Computed values

Zn<sub>4</sub>P<sub>6</sub>N<sub>12</sub>S (space group I-43m), uniaxial strain ε = -4.5% along [111] / GGA-PBEsol (remark: doubtful) / hole effective mass m<sub>h</sub>* harmonically averaged over directions 1.736 m_e
In<sub>6</sub>GaBi (space group P4/mmm) / HSE (remark: doubtful: it includes the strain energy of another functional's geometry) / E<sub>form</sub> 0.03 eV/atom